First-principles data

formula & system & theory & remark & energy of the heaped or upright form less the flat-lying form [eV] \\
\hline
W_3 on α-cristobalite SiO2(101) with 4.9 F/nm² & unreacted with the surface & r²SCAN+rVV10 & this method missed its lab check; a much lower form may have been missed; rests on an intact structure that is metastable against reacting with the surface; the flat form isn't level & 0.89 \\
4-atom Cu cluster on β-Si3N4(0001) with 6.0 Si-H and 6.0 NH per nm² & unreacted with the surface & HSE06+D3(BJ)//r²SCAN+rVV10 & the same calculation in r2SCAN+rVV10 missed its lab check; rests on an intact structure that is metastable against reacting with the surface; the flat form isn't level & -0.02 \\
6-atom manganese cluster on the (111) surface of copper & unreacted with the surface & r²SCAN+rVV10 & this method missed its lab check & 0.77 \\
4-atom Rh cluster on TiN(111) capped by 1 ML NH occupying the N sites of the following layer & unreacted with the surface & RPBE & the same calculation in r2SCAN+rVV10 missed its lab check; rests on an intact structure that is metastable against reacting with the surface; an idealized termination; the flat form isn't level & -2.64 \\
a 6-atom Co cluster on Co(0001) & unreacted with the surface & RPBE & the same calculation in r2SCAN+rVV10 missed its lab check; a larger cell may hold a lower, longer shape & 0.93 \\
a 6-atom Rh cluster on a free monolayer of MoS2, with one top S in 16 missing & unreacted with the surface & r²SCAN+rVV10 & this method missed its lab check; rests on an intact structure that is metastable against reacting with the surface; the program warned about an electronic state & -0.78 \\
6-atom Ti cluster on the bare ZrN(100) surface & unreacted with the surface & r²SCAN+rVV10 & this method missed its lab check; its magnetic state differs between methods & 0.95 \\
aluminum cluster (n = 2) on a bare monoclinic-phase HfO2(-111) substrate & unreacted with the surface & r²SCAN+rVV10 & this method missed its lab check; the heaped form may be barely stable, or a saddle & 0.91 \\
3-atom Au cluster on the bare GaAs(110) surface & unreacted with the surface & PBEsol & the same calculation in r2SCAN+rVV10 missed its lab check & 1.66 \\
3-atom copper nucleus on the surface of monolayer WS2 & unreacted with the surface & PBEsol & the same calculation in r2SCAN+rVV10 missed its lab check & -0.26 \\
5-atom Au cluster on bare Ta-terminated θ-TaN(0001) & unreacted with the surface & RPBE & the same calculation in r2SCAN+rVV10 missed its lab check & 0.78 \\
a 6-atom Mo cluster on graphene & unreacted with the surface & r²SCAN+rVV10 & this method missed its lab check; the program warned about an electronic state & -2.16 \\
5-atom Al cluster on Ru(0001), with a full layer of H in fcc hollows & unreacted with the surface & PBEsol & the same calculation in r2SCAN+rVV10 missed its lab check; a larger cell may hold a lower, longer shape; rests on an intact structure that is metastable against reacting with the surface & 0.58 \\
6-atom Mo cluster on the bare TaC(100) surface & unreacted with the surface & PBEsol & the same calculation in r2SCAN+rVV10 missed its lab check; a larger cell may hold a lower, longer shape & 1.01 \\
supported Rh_2 cluster on bare α-MoO3(010) & unreacted with the surface & r²SCAN+rVV10 & this method missed its lab check; an atom lies within the surface & 0.26 \\
a 4-atom Co cluster on bare TiC(100) & unreacted with the surface & RPBE & the same calculation in r2SCAN+rVV10 missed its lab check; rests on an intact structure that is metastable against reacting with the surface & 0.90 \\
3-atom Ag nanocluster on a single-layer 1T-HfS2 nanosheet & unreacted with the surface & rev-vdW-DF2 & the same calculation in r2SCAN+rVV10 missed its lab check & -0.32 \\
5-atom Rh nanocluster on a single-layer 1T-PtSe2 nanosheet & unreacted with the surface & PBEsol & the same calculation in r2SCAN+rVV10 missed its lab check; rests on an intact structure that is metastable against reacting with the surface; the flat form isn't level & -0.50 \\
a 5-atom Mn cluster on bare GaN(10-10) & unreacted with the surface & r²SCAN+rVV10 & this method missed its lab check & 1.38 \\
a 4-atom Ni cluster on bare MgO(100) & unreacted with the surface & rev-vdW-DF2 & the same calculation in r2SCAN+rVV10 missed its lab check & -0.55 \\
4-atom iridium cluster on the (111) surface of silver & unreacted with the surface & RPBE & the same calculation in r2SCAN+rVV10 missed its lab check & 1.14 \\
Ru_4/h-BN monolayer & unreacted with the surface & HSE06+D3(BJ)//r²SCAN+rVV10 & the same calculation in r2SCAN+rVV10 missed its lab check; the program warned about an electronic state & -0.46 \\
a 3-atom Ag cluster on bare NiAl(110) & unreacted with the surface & RPBE & the same calculation in r2SCAN+rVV10 missed its lab check & 0.54 \\
2-atom iron nucleus on the surface of monolayer WSe2 & unreacted with the surface & r²SCAN+rVV10 & this method missed its lab check; rests on an intact structure that is metastable against reacting with the surface; the flat form isn't level & -0.06 \\
molybdenum cluster (n = 5) on a bare WC(0001) substrate with an tungsten-terminated surface & unreacted with the surface & r²SCAN+rVV10 & this method missed its lab check & 1.24 \\
In ad-cluster of 6 atoms on Si(111) with full H termination, one H to each top Si atom & unreacted with the surface & rev-vdW-DF2 & the same calculation in r2SCAN+rVV10 missed its lab check; a larger cell may hold a lower, longer shape; the flat form may be barely stable, or a saddle & -0.57 \\
3-atom indium cluster on the (110) surface of tungsten & unreacted with the surface & PBEsol & the same calculation in r2SCAN+rVV10 missed its lab check & 1.34 \\
a 5-atom Ir cluster on monolayer MoTe2 & unreacted with the surface & PBEsol & the same calculation in r2SCAN+rVV10 missed its lab check; the flat form isn't level & -1.32 \\
3-atom indium cluster on the (110) surface of tantalum & unreacted with the surface & PBEsol & the same calculation in r2SCAN+rVV10 missed its lab check & 1.08 \\
Ti_6 adsorbed on pristine β-Mo2N(001) & unreacted with the surface & PBEsol & the same calculation in r2SCAN+rVV10 missed its lab check; rests on an intact structure that is metastable against reacting with the surface & 0.93 \\
6-atom silver cluster on the (111) surface of iridium & unreacted with the surface & r²SCAN+rVV10 & this method missed its lab check & 0.57 \\